According to rev-vdW-DF2, the band of the symmetric C-H stretch of CH3 bonded to N (2 modes per cell) at the reacting site after the step O-SiMe3* + Sn(NMe2)4 → O-Sn(NMe2)3* + SiMe3(NMe2) (earlier: SiMe3(NMe2) binds at O-H and loses NMe2 as HNMe2) on α-cristobalite SiO$_2$(101) with a single-silanol density of 4.9 nm⁻² (cell covering 1.6 square nanometres) (remark: not checked against measurements; the product may have lower forms) has an infrared intensity (per cell, field normal to the surface) of 26 km/mol.